Simulation summary

At the r²SCAN+rVV10 level, the reaction Zn* + Htfac(g) → Zn(tfac)* + H* (on O) (tfac = trifluoroacetylacetonate) at a top Zn atom (originally bonded to 3 O) on bare wz-ZnO(10-10) (cell area 1.34 nm²) (remark: not checked against measurements) shows a ligand-uptake reaction energy of -2.49 eV.